Simulation summary

crystal; space group; theory; theoretical band gap [eV]
FeO6SbSn; P42nm, #102; HSE06 hybrid DFT; 3.6